Calculated properties

## a-In–Ga–Zn–O with cation ratio In:Ga:Zn = 1:2:1, 99 O atoms, defect-free, melt-quenched sample 5
r2SCAN with semicore states results
remark: such values missed their lab check; a learned potential made the glass
average magnitude of the ¹⁷O quadrupole coupling constant C_Q over all O atoms: 4.12 MHz
average absolute nuclear quadrupole coupling constant (C_Q) of ¹⁷O for the 65 sites with 3-fold metal coordination: 4.90 MHz
average absolute nuclear quadrupole coupling constant (C_Q) of ¹⁷O for the 33 sites with 4-fold metal coordination: 2.54 MHz